| Formula | Case | Theory | Remark | Initial-state Zn 1s binding-energy shift (relative to its element's mean in the defect-free film) [eV] | Initial-state Zn 1s binding-energy shift (relative to the same atom without the defect) [eV] |
|---|---|---|---|---|---|
| amorphous ternary oxide containing gallium and zinc in a mole ratio of 1 to 5 | Zn atom (bonded to 4 O; 3.61 Å from the defect) (the lower in shift of 2 such) at an O vacancy holding one H (charge -1; as H on metal; the missing O was bonded to 4 Zn; nearest metals Zn at 1.9 Å, Zn at 2.0 Å, Zn at 2.1 Å, Zn at 2.2 Å and Zn at 3.4 Å) | r²SCAN | not checked against measurements; a learned potential made the glass; it may ionize in a larger cell; metals trap two of the electrons, and in HSE06 such forms are almost never as stable as charge +1; without the cell's charged background, about 0.2 eV higher per unit of positive charge; with the core hole its sign may differ | -0.08 | 0.00 |
| amorphous ternary oxide containing indium and zinc in a mole ratio of 1 to 5 | Zn atom (bonded to 4 O; 2.66 Å from the defect) at interstitial H (charge -1; as H on metal; nearest metals In at 1.8 Å, Zn at 2.7 Å, In at 2.8 Å, Zn at 2.9 Å and Zn at 2.9 Å) | r²SCAN | not checked against measurements; a learned potential made the glass; usually not the lowest form at this charge; includes a lasting rearrangement of the glass; without the cell's charged background, about 0.2 eV higher per unit of positive charge; with the core hole its sign may differ | 0.04 | -0.06 |
| amorphous In-Ga-Zn oxide (In:Ga:Zn = 1:1:2) | Zn atom (bonded to 5 O; to 4 O without the defect; 3.82 Å from the defect) at an O vacancy (charge +2; the missing O was bonded to 1 In and 2 Zn; nearest metals Zn at 2.0 Å, Zn at 2.4 Å, In at 2.7 Å, Ga at 3.1 Å and Ga at 3.5 Å) | r²SCAN | not checked against measurements; a learned potential made the glass; without the cell's charged background, about 0.2 eV higher per unit of positive charge; with the core hole its sign may differ | -0.20 | -0.43 |